DFT results

formula, system, theory, remark, intrinsic coercive field from the path's steepest slope (forward) [MV/cm], intrinsic coercive field from the path's steepest slope (backward) [MV/cm]
polar o-ZrO2 with 6.25% of the cations replaced by Ba and 3.12% of the O sites left vacant as compensation, "(111)-oriented film at -2% epitaxial strain, biaxial, one Zr30Ba2O62 special quasirandom structure, uniform switching through the Pbcm phase, oxygen ions passing through the cation planes", DFT (LDA), the same calculation in r2SCAN+rVV10 missed its lab check; real films switch at far lower fields, 14.0, 16.5
"AlN (wurtzite), Ca content 16.7% and Zr content 16.7% of cation sites", "(0001) film, -2% biaxial strain, Al32Ca8Zr8N48 SQS cell, homogeneous polarization switching via the h-BN-like structure", DFT-r2SCAN, the same calculation in r2SCAN+rVV10 missed its lab check; real films switch at far lower fields, 34.6, 36.3
"AlN (wurtzite), In content 16.7% and Y content 16.7% of cation sites", "cell relaxed to zero stress, single Al32In8Y8N48 SQS, all units switched together via the layered hexagonal phase", DFT (LDA), the same calculation in r2SCAN+rVV10 missed its lab check; real films switch at far lower fields, 24.9, 25.4
polar orthorhombic (Pca21) Hf0.5Zr0.5O2 with Lu on 6.25% of the cation sites and compensating vacancies on 1.56% of the O sites, "(001) film at -2% biaxial strain, one quasi-random Hf15Zr15Lu2O63 cell, uniform polarization reversal with the polar and spacer layers swapping roles", DFT-r2SCAN, the same calculation in r2SCAN+rVV10 missed its lab check; real films switch at far lower fields, 11.0, 9.5
polar orthorhombic (Pca21) ZrO2 with Ba on 3.12% of the cation sites and Nb on 6.25% of the cation sites, "zero stress, single Zr29Nb2BaO64 SQS, homogeneous polarization switching via Pbcm, O ions crossing the cation planes", DFT (LDA), the same calculation in r2SCAN+rVV10 missed its lab check; real films switch at far lower fields, 14.9, 15.1
polar orthorhombic (Pca21) ZrO2 with Y on 6.25% of the cation sites and V on 6.25% of the cation sites, "zero stress, single Zr28Y2V2O64 SQS, homogeneous polarization switching via Pbcm, O ions crossing the cation planes", DFT (LDA), the same calculation in r2SCAN+rVV10 missed its lab check; real films switch at far lower fields, 11.5, 10.7
polar orthorhombic (Pca21) HfO2 with Ca on 6.25% of the cation sites and W on 6.25% of the cation sites, "zero stress, single Hf28Ca2W2O64 SQS, homogeneous polarization switching via Pbcm, O ions crossing the cation planes", DFT (LDA), the same calculation in r2SCAN+rVV10 missed its lab check; real films switch at far lower fields, 18.6, 19.0
polar orthorhombic (Pca21) Hf0.5Zr0.5O2 with Y on 12.5% of the cation sites and compensating vacancies on 3.12% of the O sites, "(001) film at +2% biaxial strain, one quasi-random Hf14Zr14Y4O62 cell, uniform polarization reversal with oxygen crossing the cation planes, through Pbcm", DFT (LDA), the same calculation in r2SCAN+rVV10 missed its lab check; real films switch at far lower fields, 18.1, 26.9
"HfO2 (polar orthorhombic, No. 29) doped with Y on 3.12% of cation sites and H on 1.56% of anion sites", "σ = 0, Hf31YO63H SQS (one configuration), homogeneous P reversal through P4_2/nmc", DFT-r2SCAN, the same calculation in r2SCAN+rVV10 missed its lab check; real films switch at far lower fields, 17.8, 17.1
polar orthorhombic (Pca21) ZrO2 with Er on 6.25% of the cation sites and compensating vacancies on 1.56% of the O sites, "(001) film at 0% biaxial strain, one quasi-random Zr30Er2O63 cell, uniform polarization reversal with the polar and spacer layers swapping roles", DFT (LDA), the same calculation in r2SCAN+rVV10 missed its lab check; real films switch at far lower fields, 7.0, 5.2
Y-doped wurtzite AlN with Y on 33.3% of cation sites, "(0001) film, -1% biaxial strain, Al32Y16N48 SQS cell, homogeneous polarization switching via the h-BN-like structure", DFT-PBEsol, the same calculation in r2SCAN+rVV10 missed its lab check; real films switch at far lower fields, 31.0, 31.3
"o-Hf0.5Zr0.5O2 (Pca2₁, polar)", "(011)-oriented film at -3% epitaxial strain, biaxial, one Hf16Zr16O64 special quasirandom structure, uniform switching through the t-phase", DFT (LDA), the same calculation in r2SCAN+rVV10 missed its lab check; real films switch at far lower fields, 11.4, 12.7